DFT results

compound	space group	case	method	remark	ionization potential [eV]
BiB2O4F(0001) slab	P32	O-terminated, with 2 O beneath, from the bulk band edges	HSE	-	7.34
AgCrHfS4	Imma	(001) surface, ending in Ag over Cr2S4, from the bulk band edges	r²SCAN	-	5.69
VFe4AlSi2	R-3m	(0001) surface, ending in Fe over Si, from the bulk band edges	r²SCAN	-	3.74
hexagonal dilithium peroxide(10-12) slab	P63/mmc	O-terminated, with Li beneath, from the bulk band edges	r²SCAN	-	5.36
permanganate of potash(210) slab	Pnma	O-terminated, with O and KMnO2 beneath, from the bulk band edges	r²SCAN	-	8.20
A-type dysprosium sesquioxide(01-11) slab	-	O-terminated, with Dy beneath, from the bulk band edges	HSE	4f levels left out	6.39
orthorhombic-I zirconium(IV) oxide(001) slab	-	O-terminated, with O and Zr beneath, from the bulk band edges	HSE	-	8.88
Cs2RbFe(CN)6(001) slab	P21/c	terminated by N (out of CsN), with Cs (out of CsN) and C beneath, from the bulk band edges	r²SCAN	-	5.70
Zn2GeSiP4(001) slab	I-4	terminated by a half-occupied layer of P, with ZnSi beneath, from the bulk band edges	r²SCAN	-	5.83
LuYO3(21-1) slab	C2	terminated by 3 O, with 3 O and 3 O beneath, from the bulk band edges	r²SCAN	-	6.05
CoCl2·H2O(010) slab	Pna21	H-terminated, with O beneath, from the bulk band edges	HSE	-	8.27
MgHg2Cd2Te5(001) slab	I-4m2	terminated by a half-occupied layer of Hg, with Te and Hg beneath, from the bulk band edges	r2SCAN+rVV10	-	5.13
tetragonal scheelite bismuth vanadium tetraoxide(001) slab	-	terminated by 2 O, with BiV beneath, from the bulk band edges	HSE	-	7.90
SrIn2O4	Pnma	(100) surface, ending in Sr over O, from the bulk band edges	r²SCAN	-	4.69
Ba5Nb4O15	P-3m1	(01-11) surface, ending in BaO2 over O, from the bulk band edges	HSE	-	6.65
CaB4O7	Pmn21	(110) surface, ending in BO over 2 O, from the bulk band edges	HSE	-	8.10
BaMo3O10	P21/c	(10-1) surface, ending in 2 O over O, Mo, MoO, O, half a plane of O, Ba, O, Mo, 2 O, O, 2 O, O and Mo, pattern: 1 of 2 that end so, from the bulk band edges	r²SCAN	-	8.72
CuAlTe2	I-42d	(101) surface, ending in Cu over Te, from the bulk band edges	r2SCAN+rVV10	-	4.91
CaYCuS3(001) slab	Cmcm	terminated by a half-occupied layer of CaCuS, with S beneath, from the bulk band edges	HSE	-	5.52
BaCr2(P2O7)2(01-1) slab	P-1	terminated by O (out of CrO), with Cr (out of CrO) and O beneath, from the bulk band edges	r2SCAN+U	-	6.70
PtGeSeS2(20-1) slab	C2/m	Se-terminated, with Pt beneath, from the bulk band edges	HSE	-	6.06
Cu2CdGeSe3S(010) slab	Cm	CuSe-terminated, with CdGeSeS beneath, from the bulk band edges	r²SCAN	-	5.32
Ba3SrTi4O12(110) slab	I4mm	terminated by a half-occupied layer of O, with Ba2Ti2O2 beneath, from the bulk band edges	HSE	-	6.72
In2Te5(I)	Cc	(010) surface, ending in Te over Te and Te, from the bulk band edges	HSE	-	5.44
InSbSe3(001) slab	Pnma	Se-terminated, with Sb beneath, from the bulk band edges	r2SCAN+rVV10	-	5.81
Tb3Si2S8I	C2/c	(20-1) surface, ending in S over S and S, from the bulk band edges	HSE	4f levels left out	7.24
BaMg2Sb2(0001) slab	P-3m1	Mg-terminated, with Sb beneath, from the bulk band edges	HSE	-	4.21
CdZn2S3(101) slab	Cc	S-terminated, with CdZn2S beneath, from the bulk band edges	HSE	-	6.65
ScGaO3	C2/c	(100) surface, ending in Ga over O, from the bulk band edges	r²SCAN	-	7.93
Na(H3PO4)(HSO4)	P21	(10-1) surface, NaHO-terminated, with O beneath, from the bulk band edges	r2SCAN+rVV10	-	7.80
Ge7Si25	P1	(001) surface, ending in 4 Si over 4 Si, 4 Si and Ge2Si2, from the bulk band edges	r²SCAN	-	5.26
CuGaTeSe(11-1) slab	Cc	Cu-terminated, with Se beneath, from the bulk band edges	r2SCAN+rVV10	-	4.85